* intermetallic MnRh5Cu2 (space group I4/mmm, tetragonal), (100) surface plane, thickness t = 3.8 Å: PET-OMat-S (machine-learned potential) E_surf 2.17 J m-2